Calculated properties

α-cristobalite SiO2(101) surface with 4.9 single silanol groups per nm², band of the Si-O stretch of OH bonded to Si (mixed with the motion of the slab's own bonds; bend of OH bonded to Si; the higher in wavenumber of 2 such; 6 modes per cell) at the reacting site before the step O-MoOCl3* + H2O → O-MoOCl2(OH)* + HCl (earlier: MoOCl4 binds at O-H and loses Cl as HCl), supercell cross-section 1.6 nm² / PBEsol (remark: not checked against measurements) / infrared band strength per cell for out-of-plane polarisation: 570 km/mol
wurtzite GaN, manganese-sulfur pair (Mn_Ga–S_N), charge +1, Cs symmetry, local vibrational mode: the 2nd highest of 3, in a phonon gap / PBEsol at r2SCAN's lattice (remark: its lab check passed, but had no case like this) / harm. freq.: 383 cm⁻¹
hydrogenated a-SiCN containing 21 atom % H (Si46N32C26H28 supercell), reaction Si-C + H2 → Si-H + H-C of one molecule with one Si-C bond, attack at Si with 3 N and 1 C nearest neighbors, breaking a typical 1.96 Å bond to C, which has 4 Si neighbors and bond angles of 111°, 122° and 127° with that bond / PBE0-D3(BJ) on r2SCAN+rVV10 geometries (remark: the same calculation in r2SCAN+rVV10 missed its lab check on reaction energies; the glass is a bond-switching model; this glass's gap and easiest reactions may be those of defects) / ΔE_rxn (vs. free molecule + empty glass, negative = favourable): 0.85 eV
clean GaN(10-10) with one Si atom substituted at the nearest same-type surface site not bonded to the reaction site, reaction NH3(g) → NH2* + H* (dissociative adsorption; NH2 goes to the Ga atom and H to the N atom) at two bonded surface atoms (bare Ga and bare N), periodic surface cell, 1.32 nm² / r2SCAN+rVV10 / TS distance between the N and Ga atoms that become bonded: 1.97 Å / TS distance between the H and N atoms that become bonded: 1.38 Å / d(N–H) at the TS (bond cleaved): 1.28 Å / lower bound on the TS imaginary frequency: 1406 cm⁻¹
a-InZnO (In:Zn = 1:2), O atom (bonded to 2 In and 2 Zn at 1.98 to 2.35 Å), pristine, quenched model 3 / r2SCAN with semicore states (remark: such values missed their lab check; a learned potential made the glass) / ¹⁷O NMR quadrupolar coupling parameter C_Q: 2.46 MHz
amorphous In-Ga-Zn oxide (In:Ga:Zn = 3:1:1), O atom (bonded to 3 In; 3.37 Å from the defect) at interstitial H (charge -1; as H on metal; nearest metals Zn at 1.6 Å, In at 1.9 Å, In at 2.3 Å, Zn at 3.0 Å and Zn at 3.5 Å) / r2SCAN (remark: not checked against measurements; a learned potential made the glass; usually not the lowest form at this charge; without the cell's charged background, about 0.2 eV higher per unit of positive charge; with the core hole its sign may differ) / initial-state O 1s core-level binding energy shift relative to the O average in the defect-free film: -0.59 eV / initial-state O 1s core-level shift (CLS) from the same atom's binding energy in the pristine structure: -0.01 eV
CH3C(O)CC(CH3)O* dissociation to CH3CCC(CH3)O* + O* on the CoSi2(110) surface exposing both Co and Si / harmonic transition-state theory on rev-vdW-DF2 (remark: this method missed its lab check on barriers; the surface itself rearranges) / log10(kf/s⁻¹) at 200 °C: 7.4 / log10(kf/s⁻¹) at 300 °C: 8.4 / log10(kf/s⁻¹) at 400 °C: 9.2
V_Si near the Al2O3/4H-SiC(0001) interface, 0.8 Å into 4H-SiC from interface 1, the Si face (0001) against Al2O3, site bonded to 3 C + 1 O / r2SCAN (remark: one site in one model; a metastable level in HSE06; the defect moves or rebonds away from this site; a broken-symmetry spin state; the same calculation in HSE06 missed its lab check) / thermodynamic transition level ε(+1/0) relative to the 4H-SiC valence band maximum: 1.72 eV
trivalent Ge center back-bonded to two Ge atoms and one O atom near the Ge(001)/SiO2 interface, 0.6 Å on the germanium side of interface no. 1 / HSE06 (remark: one site in one model; this method failed its lab check on Si and SiC) / EC − Et (+1/-1, Ge): 0.58 eV / +1/-1 CTL referenced to the VBM of amorphous SiO2: 3.47 eV / CTL (+1/-1) depth below the a-SiO2 CBM: 4.00 eV
clean Al(111), surface Al atom (bonded to 8 Al, and to W of the adsorbate; 0.1 Å below the adsorbate-free surface's top heavy atom; one of 3 alike) beside the adsorbed product of the step W(CO)5* → W(CO)4* + CO* (earlier: W(CO)6 dissociates at its bond to CO), adsorbed at an areal density of 0.91/nm² / r2SCAN ΔSCF on r2SCAN+rVV10 geometries (remark: its lab check passed, but had no case like this; the product may have lower forms) / Al 2p3/2 core-level binding energy relative to EF (calibrated against one experimental peak): 72.59 eV / Al 2p3/2 chemical shift referenced to the substrate's own Al 2p3/2 line: -0.06 eV / initial-state contribution to the Al 2p3/2 core-level shift relative to the substrate peak: -0.08 eV / screening component of the substrate-referenced aluminum 2p3/2 binding-energy shift: 0.02 eV
a-GaZnO (Ga:Zn = 1:5), Zn atom (bonded to 4 O; 3.95 Å from the defect) at an O vacancy (charge 0; the missing O was bonded to 1 Ga and 3 Zn; nearest metals Zn at 1.4 Å, Zn at 1.8 Å, Zn at 1.9 Å, Ga at 3.0 Å and Zn at 3.4 Å) / LAK on r2SCAN geometries (remark: such values missed their lab check; a learned potential made the glass; includes a lasting rearrangement of the glass) / nuclear quadrupole coupling constant C_Q of ⁶⁷Zn: 31.7 MHz
In-Ga-Zn oxide (amorphous, 2:1:3 metal atomic ratio), Ga atom (bonded to 4 O; 3.82 Å from the defect) at an O vacancy holding one H (charge +1; as H on metal; the missing O was bonded to 1 In and 2 Zn; nearest metals Zn at 1.8 Å, In at 2.0 Å, Zn at 2.6 Å, Zn at 3.4 Å and Zn at 3.4 Å) / HSE06 on r2SCAN geometries (remark: such values missed their lab check; a learned potential made the glass) / nuclear quadrupole coupling constant C_Q of ⁷¹Ga: -12.3 MHz
CMo2 [Pbcn, #60], silicon on the molybdenum site (Si_Mo), Δμi ≤ 0 and vacancy E_f ≥ 0 as the only bounds on the rich limits, no limits from other compounds / r2SCAN (remark: not checked against measurements) / solution energy of Si under Mo-rich conditions, relative to bulk Si: 1.98 eV / solution energy of Si under C-rich conditions, relative to bulk Si: 1.72 eV
β-Si3N4(10-10) (NH2: 4.5 nm⁻², NH: 4.5 nm⁻²), band of the C-H stretch of CH3 bonded to N (the lower in wavenumber of 2 such; 3 modes per cell) at the reacting site after the step N-H* + Hf(NMe2)4 → N-Hf(NMe2)3* + HNMe2, supercell cross-section 1.3 nm² / PBEsol (remark: the product may have lower forms) / mean bond length ⟨r⟩ of the stretching bonds: 1.116 Å
hydroxylated α-Al2O3(0001) (15.3 bridging OH nm⁻²), reaction O-Zr(NMe2)3* + H2O → O-Zr(NMe2)2(OH)* + HNMe2 (co-reactant's ligand exchange; following O-H* + Zr(NMe2)4 → O-Zr(NMe2)3* + HNMe2; the grafted Zr is bonded to one O and two OH of the surface), slab area 1.37 nm² per cell / r2SCAN+rVV10 / ε_HOMO of the starting slab relative to the vacuum level: -4.54 eV / lowest unoccupied orbital energy of the unreacted slab on the vacuum scale: -0.97 eV / post-reaction HOMO level of the slab relative to E_vac (any gaseous by-product removed): -4.84 eV / position of the reacted slab's lowest empty electronic state relative to E_vac after release of any product gas: -1.01 eV
CH2NC(ads) → CH2(ads) + CN(ads) on C54-TiSi2(131), Si/Ti-terminated, Miller indices referred to axes a < b < c / rev-vdW-DF2 (remark: not checked against measurements) / reaction energy with each species adsorbed separately: -0.79 eV